Computed values

compound  symmetry  functional  result
Nb₅TaN₆  P-6  r²SCAN  crystal density 8.824 g cm⁻³; average nearest-neighbor distance ⟨d_NN⟩ 2.087 Å; unit cell dimension a 5.223 Å; c 5.811 Å; average distance from Ta to its 3 nearest neighbors 2.156 Å; average distance from Nb to its 3 nearest neighbors 2.122 Å
Cu2TiSe3  C2/m  r²SCAN  crystal density 5.832 g cm⁻³; average nearest-neighbor distance ⟨d_NN⟩ 2.403 Å; unit cell dimension a 18.72 Å; unit-cell edge length b 3.759 Å; c 6.691 Å; lattice parameter β (conventional cell) 95.11 degrees
WTaN  P4/nmm  r²SCAN  crystal density 16.88 g cm⁻³; average nearest-neighbor distance ⟨d_NN⟩ 2.195 Å; unit cell dimension a 3.080 Å; c 7.857 Å; average W-site bond length (first coordination sphere) 2.190 Å
SnPb₃Se₃Te  R3m  HSE  crystal density 7.618 g cm⁻³; average nearest-neighbor distance ⟨d_NN⟩ 3.061 Å; unit cell dimension a 4.394 Å; c 43.21 Å; Sn-site bond length averaged over the 6 nearest neighbours 3.040 Å